First-principles data

Compound  Space group  Case  Method  Remark  Result
HfNbNi₆(010) slab  Pmm2  -  DFT-r2SCAN  on the HfNi3 side of (010), O next to Hf, H to Hf and Ni  barrier to splitting adsorbed H2O in r2SCAN 0.40 eV; transition-state energy for splitting H2O in r2SCAN -0.633 eV
In₂Ir₂O₇(111) slab  Fd3̄m  -  DFT-r2SCAN  on the second side of (111), O next to Ir, H to Ir and O  barrier to splitting adsorbed H2O in r2SCAN 0.25 eV; transition-state energy for splitting H2O in r2SCAN -0.76 eV
NiSb3  Im-3  (100) surface  DFT-r2SCAN  on the first side of (100), next to Sb  barrier to splitting adsorbed H2O in r2SCAN 0.85 eV; barrier to splitting gaseous H2O in r2SCAN 0.54 eV; energy of H2O's fragments side by side in r2SCAN 0.06 eV; transition-state energy for splitting H2O in r2SCAN 0.535 eV
Cu₃₃Ag₇(001) slab  P1  -  DFT-r2SCAN  on the Cu side of (001), next to Cu  barrier to splitting adsorbed H2O in r2SCAN 0.86 eV; barrier to splitting gaseous H2O in r2SCAN 0.30 eV; energy of H2O's fragments side by side in r2SCAN -0.67 eV; transition-state energy for splitting H2O in r2SCAN 0.303 eV
ZrCoGe(101) slab  Pnma  -  DFT-r2SCAN  on (101), O next to Zr, H to Ge and Zr  barrier to splitting adsorbed H2O in r2SCAN 0.55 eV; energy of H2O's fragments side by side in r2SCAN -1.45 eV; transition-state energy for splitting H2O in r2SCAN -0.42 eV
tetragonal Nb₅Ge₃(213) slab  -  -  DFT-r2SCAN  on (213), next to Nb  barrier to splitting adsorbed H2O in r2SCAN 0.16 eV; energy of H2O's fragments side by side in r2SCAN -3.15 eV; transition-state energy for splitting H2O in r2SCAN -0.872 eV
NpIn₃(111) slab  Pm3̄m  -  DFT-r2SCAN  on (111), O next to Np, H to In and Np  barrier to splitting adsorbed H2O in r2SCAN 0.73 eV; energy of H2O's fragments side by side in r2SCAN -0.97 eV; transition-state energy for splitting H2O in r2SCAN -0.039 eV
Ni3Sn4  C2/m  (001) surface  DFT-r2SCAN  on (001), nearest to Ni and Sn  barrier to splitting adsorbed H2O in r2SCAN 0.63 eV; barrier to splitting gaseous H2O in r2SCAN 0.26 eV; energy of H2O's fragments side by side in r2SCAN -0.30 eV; transition-state energy for splitting H2O in r2SCAN 0.265 eV
Ta4CoC2  Cmcm  (130) surface  DFT-r2SCAN  on (130), O next to Ta, H to Co and Ta  barrier to splitting adsorbed H2O in r2SCAN 0.27 eV; energy of H2O's fragments side by side in r2SCAN -2.54 eV; transition-state energy for splitting H2O in r2SCAN -0.657 eV
C54 titanium digermanide(131) slab  Fddd  -  DFT-r2SCAN  on (131), O next to Ti, H to Ge and Ti  barrier to splitting adsorbed H2O in r2SCAN 0.55 eV; transition-state energy for splitting H2O in r2SCAN -0.495 eV
Ti₃Ta₂MoB₄(001) slab  Amm2  -  DFT-r2SCAN  on the first side of (001), next to Ti  barrier to splitting adsorbed H2O in r2SCAN 0.06 eV; transition-state energy for splitting H2O in r2SCAN -1.418 eV
Zr₄BN₂(130) slab  Cmcm  -  DFT-r2SCAN  on (130), O nearest to Zr, H to B  barrier to splitting adsorbed H2O in r2SCAN 0.11 eV
orthorhombic nickel germanide(011) slab  Pnma  -  DFT-r2SCAN  on (011), O next to Ge, H to Ni  barrier to splitting adsorbed H2O in r2SCAN 0.83 eV; barrier to splitting gaseous H2O in r2SCAN 0.58 eV; energy of H2O's fragments side by side in r2SCAN -0.45 eV; transition-state energy for splitting H2O in r2SCAN 0.585 eV
Y₂Cu₂Pb(041) slab  Cmmm  -  DFT-r2SCAN  on (041), O next to Y, H to Cu and Y  barrier to splitting adsorbed H2O in r2SCAN 0.44 eV; energy of H2O's fragments side by side in r2SCAN -1.84 eV; transition-state energy for splitting H2O in r2SCAN -0.542 eV
Na3SnSb3  Cm  (201) surface  DFT-r2SCAN  on the NaSn side of (201), O next to Na, H to Na and Sb  barrier to splitting adsorbed H2O in r2SCAN 0.63 eV; barrier to splitting gaseous H2O in r2SCAN 0.06 eV; transition-state energy for splitting H2O in r2SCAN 0.058 eV
Fe₂Ni(131) slab  Cmcm  -  DFT-r2SCAN  on (131), O next to Fe, H to Fe and Ni  barrier to splitting adsorbed H2O in r2SCAN 0.77 eV; barrier to splitting gaseous H2O in r2SCAN 0.15 eV; energy of H2O's fragments side by side in r2SCAN -1.31 eV; transition-state energy for splitting H2O in r2SCAN 0.15 eV
Ca₂Hg₇(0001) slab  P3̄m1  -  DFT-r2SCAN  on (0001), O next to Ca, H to Hg  barrier to splitting adsorbed H2O in r2SCAN 1.10 eV; barrier to splitting gaseous H2O in r2SCAN 0.85 eV; energy of H2O's fragments side by side in r2SCAN 0.09 eV; transition-state energy for splitting H2O in r2SCAN 0.854 eV
L12 La3In  Pm-3m  (111) surface  DFT-r2SCAN  on (111), O next to La, H to In and La  barrier to splitting adsorbed H2O in r2SCAN 0.22 eV; energy of H2O's fragments side by side in r2SCAN -2.69 eV; transition-state energy for splitting H2O in r2SCAN -0.568 eV
L10 CuAu(101) slab  P4/mmm  -  DFT-r2SCAN  on (101), O next to Cu, H to Au  barrier to splitting adsorbed H2O in r2SCAN 1.42 eV; barrier to splitting gaseous H2O in r2SCAN 1.10 eV; transition-state energy for splitting H2O in r2SCAN 1.099 eV
molybdenum digermanide(102) slab  Pnma  -  DFT-r2SCAN  on (102), O next to Mo, H to Ge  barrier to splitting adsorbed H2O in r2SCAN 0.64 eV; barrier to splitting gaseous H2O in r2SCAN 0.27 eV; transition-state energy for splitting H2O in r2SCAN 0.266 eV
HgTi₃N₂(0001) slab  P6₃/mmc  -  DFT-r2SCAN  on (0001), next to Ti  barrier to splitting adsorbed H2O in r2SCAN 0.53 eV; transition-state energy for splitting H2O in r2SCAN -0.198 eV; energy of H2O's fragments side by side in r2SCAN -3.26 eV
Ag₂Te₂S(001) slab  C2/m  -  DFT-r2SCAN  on (001), O next to Ag and Te, H to S  barrier to splitting adsorbed H2O in r2SCAN 1.20 eV; transition-state energy for splitting H2O in r2SCAN 0.945 eV
MoSi2-type Hf₂Cu(110) slab  I4/mmm  -  DFT-r2SCAN  on (110), O nearest to Hf, H to Cu  barrier to splitting adsorbed H2O in r2SCAN 0.09 eV; transition-state energy for splitting H2O in r2SCAN -1.012 eV
Nb2AlC MAX phase  P63/mmc  (0001) surface  DFT-r2SCAN  on the Nb side of (0001), nearest to Nb  barrier to splitting adsorbed H2O in r2SCAN 0.15 eV; transition-state energy for splitting H2O in r2SCAN -0.588 eV